Computed values

formula & case & functional & d(Ga–Sb) for the bond to the leaving group [angstrom] & magnitude of the imaginary wavenumber [cm^-1] & incipient Ga–O bond length [angstrom] & angle between the forming bond and the leaving-group bond [deg] \\
\hline
first transition state for cleavage of the Ga–Sb bond in the GaSb cluster model GaCl₂(H₂O)-SbH₂ by OH⁻ in aqueous solution & 3 further explicit waters, etchant at 1 mol/L, hydrolysis; at this point: Ga-O forms and Ga-Sb breaks & B3LYP-D4/C-PCM & 3.478 & 113 & 1.968 & 74 \\